DFT results

Task: estimate the optB86b-vdW result for orthorhombic InB<sub>7</sub>N<sub>8</sub> [Cmm2, #35] (pressurized to 4 GPa).
Answer: average electron effective mass 0.86 m0

Q: What does DFT-PBEsol give for rhombohedral AlBN<sub>2</sub> [R3m, #160] ((0001) plane strained biaxially by +2%, remaining dimensions unchanged)?
A: The average electron effective mass is 0.42 m0.

Q: What does PBE+D3(BJ) give for monoclinic Mo<sub>4</sub>SSe<sub>6</sub>Te [Pm, #6] (remark: doubtful)?
A: The average electron effective mass is 0.54 m0.

Q: What does PW91 give for tetragonal zirconium oxysulfide [P4/nmm, #129]?
A: The average electron effective mass is 0.42 m0.

Q: What does DFT-PBEsol give for a free-standing 2D crystal of PbHgSe<sub>2</sub>?
A: The average electron effective mass is 0.05 m0.

Task: estimate the DFT-PBE result for orthorhombic HfSi<sub>2</sub>O<sub>6</sub> [C222, #21] (under uniaxial strain of +2% in the [010] direction).
Answer: average electron effective mass 0.60 m0

Q: What does DFT-PBEsol give for trigonal In<sub>3</sub>ScN<sub>4</sub> [P3m1, #156]?
A: The average electron effective mass is 0.11 m0.

Task: estimate the DFT-PBEsol result for monoclinic La<sub>8</sub>N<sub>4</sub>S<sub>3</sub>Se<sub>3</sub> [Pm, #6] ((001) plane strained biaxially by -2.25%, remaining dimensions unchanged).
Answer: average electron effective mass 0.82 m0

Task: estimate the DFT-PBEsol result for monoclinic La<sub>2</sub>ScInO<sub>6</sub> [P2<sub>1</sub>/c, #14] (biaxial ε<sub>∥</sub> = +2.4%, (001) plane).
Answer: average electron effective mass 0.58 m0

Task: estimate the DFT-PBEsol result for La2YAl3O9 [Cmmm] (+0.8% biaxial strain in the (001) plane).
Answer: average electron effective mass 0.50 m0

Task: estimate the DFT-PBEsol result for monoclinic GaAl<sub>5</sub>P<sub>6</sub> [Cm, #8] (biaxial ε<sub>∥</sub> = +3%, (100) plane).
Answer: average electron effective mass 0.37 m0

Q: What does TPSS give for cubic perovskite strontium stannate (under uniaxial strain of -1% in the [111] direction)?
A: The average electron effective mass is 0.20 m0.